crystal; space group; method; remark; result; expt.
Br2HfK4Te3; Cmcm; r2SCAN+rVV10; -; "lowest optic-mode frequency ω_opt,min 28 1/cm; top of the phonon spectrum at Γ with the LO–TO correction applied 173 1/cm"; -
AgO; P42/mmc; r²SCAN; -; D(E_F) 0.423 per eV per atom; -
Cd4Sr; Imma; r²SCAN; -; "mass density 6.76 g cm⁻³; energy relative to the most stable decomposition products 82 meV per atom; cohesive energy (E_coh) 1.42 eV atom⁻¹; D(E_F) 0.46 per eV per atom"; -
Au2KRb; R-3m; r²SCAN; -; net spin moment 0.00 μ_B/atom; -
orthorhombic epsilon-gallium(III) oxide; -; r2SCAN, for one domain at 0 K; -; absolute c-axis piezoelectric strain coefficient d_33 4.6 pC/N; -
NH4InBr2; P-42m; r2SCAN+rVV10; -; formation energy -0.62 eV atom⁻¹; -
La2SnZn5; Cmcm; r2SCAN+rVV10; -; "maximum plasma frequency over all directions 3.43 eV; plasma frequency spread Δω_p (max − min) 1.41 eV"; -
Cs2Se6Y; R-3; r2SCAN+rVV10; -; formation energy -1.07 eV atom⁻¹; -
H2LiPt; P4/mmm; GGA-PBEsol; -; "minimum eigenvalue of the electron-phonon resistivity tensor ρ_e-ph at 300 K 4.21 uOhm cm; ρ_max/ρ_min over crystal directions 2.71; phonon contribution to the electrical resistivity at 77 K (Ziman formula) 0.30 uOhm cm; phonon-limited (1/ρ)(dρ/dT) at T = 300 K 0.524 % per K; Drude scattering time τ at 300 K 14.6 fs; plasma frequency (PBEsol) 7.92 eV"; -
HfOs4Ti3; Im-3m; r²SCAN; -; volume 15.3 Å³ per atom; -
vacancy-ordered double perovskite cesium chloroplatinate; -; r2SCAN+rVV10; -; "mass density 4.29 g cm⁻³; energy relative to the most stable decomposition products -194 meV per atom; cohesive energy (E_coh) 3.32 eV atom⁻¹"; density = 4.197 g/cm³
Bi2Li2Y; P-3m1; r2SCAN+rVV10; -; volume 26.7 Å³ per atom; -
Al2PdRu; Fm-3m; GGA-PBEsol; -; "electron-phonon-coupling-weighted log-average phonon energy 19.7 meV; λ⟨ω²⟩ 123 meV²"; -
Be2GeF6; C2; r²SCAN; -; optical dielectric constant 2.21; -
AgInSe4Zn2; I-42m; r²SCAN; -; formation energy -0.68 eV atom⁻¹; -
InNaSe2; R-3m; HSE; -; calculated lowest direct bandgap 2.12 eV; -
FN6Na3; P-3m1; HSE; -; net spin moment 0.00 μ_B/atom; -
AsGa2O6Sc; P-3; r2SCAN+D4; -; formation energy -2.31 eV atom⁻¹; -
Ge3Se2Br2; C2/c; HSE; -; calculated lowest direct bandgap 1.64 eV; -
BaCu2Ga; R-3m; r²SCAN; -; "mass density 6.17 g cm⁻³; energy relative to the most stable decomposition products 5 meV per atom; cohesive energy (E_coh) 3.42 eV atom⁻¹; D(E_F) 0.45 per eV per atom"; -
B2HgO6Sn; R-3; r²SCAN; -; "mass density 6.57 g cm⁻³; energy relative to the most stable decomposition products 3 meV per atom; cohesive energy (E_coh) 5.24 eV atom⁻¹"; -
LaPbRh; P-62m; r²SCAN; -; formation energy -0.77 eV atom⁻¹; -
CuRbSe4Sm2; Cmcm; GGA-PBEsol; 4f levels left out; calculated lowest direct bandgap 0.86 eV; -
Ac2Cu; I4/mmm; GGA-PBE; -; net spin moment 0.00 μ_B/atom; -
N4Ru2Y7; I4/mmm; r2SCAN+rVV10; -; calculated E_gap 0.00 eV; -
GaPt2RhTe2; R3m; r2SCAN+D4; -; "mass density 10.62 g cm⁻³; D(E_F) 0.30 per eV per atom"; -
AlNaO5W; Cc; HSE; -; calculated lowest direct bandgap 4.74 eV; -
F4OPb3; Imm2; r²SCAN; -; "mass density 7.77 g cm⁻³; cohesive energy (E_coh) 4.01 eV atom⁻¹"; -
BeBr5LiPd; Pm; HSE; -; calculated E_gap 2.24 eV; -
Ca2MgN3Ni3; Amm2; r²SCAN; -; "mass density 4.16 g cm⁻³; cohesive energy (E_coh) 4.41 eV atom⁻¹; D(E_F) 0.364 per eV per atom"; -
Pb2ZrTiO6; I4mm; HSE06 with spin-orbit coupling; -; "E_g,dir − E_g (HSE06+SOC) 0.55 eV; HSE06 energy gap without minus with spin-orbit interaction 0.28 eV"; -
Br6CaTl4; C2/m; r²SCAN; -; optical dielectric constant 3.94; -